Calculated properties

With LAK on r²SCAN geometries, we obtain for an O atom (bonded to 1 Ga and 2 Zn; 3.82 Å from the defect) at interstitial H (charge +1; as a hydroxyl; nearest metals Zn at 2.3 Å, Zn at 2.6 Å, Zn at 2.6 Å, Zn at 2.7 Å and Ga at 2.8 Å) in amorphous InGaZnO4 (remark: such values missed their lab check; a learned potential made the glass) a C_Q (e²qQ/h) of ¹⁷O of 4.75 MHz.